- hexagonal NbSi$_{2}$ (niobium disilicide) (P6$_{2}$22), Na$_{\mathrm{Si}}$: r²SCAN Bader charge of Na 0.72 e, magnetic moment of Na 0 μB, relaxation volume 8.2 Å³, shortest Na-Si distance 2.65 Å, shortest Na-Nb distance 2.73 Å
- cubic WN (tungsten mononitride) (Pm$\bar{3}$m), Na$_{\mathrm{W}}$: r²SCAN Bader charge of Na 0.79 e, magnetic moment of Na 0 μB, relaxation volume 2.5 Å³, shortest Na-N distance 2.15 Å
- Cu2O (Pn-3m), Na on Cu's site next to interstitial H, charge +1, atom: Na with 4 O at 2.16 to 2.33 Å, 1 H at 2.21 Å and 2 Cu at 2.59 to 2.76 Å, part of the defect: r²SCAN Bader charge of Na (ground state) 0.84 e
- cubic CaF$_{2}$ (calcium fluoride) (Fm$\bar{3}$m), (Na$_{\mathrm{Ca}}$–H$_{\mathrm{i}}$) defect complex, charge 0, atom: Na with 1 H at 2.18 Å and 8 F at 2.20 to 2.55 Å, part of the defect: r²SCAN Bader charge of Na (ground state) 0.90 e
- an extra Na atom in amorphous Sc2O3, charge +1, mean over cells: r²SCAN (remark: a learned potential made the glass) Bader charge of Na (at the start of migration) 0.85 e, net spin moment (at the start of migration) 0.0 μB, distance from Na to its nearest atom (at the start of migration) 2.15 Å, strain energy of the glass (at the start of migration) 0.95 eV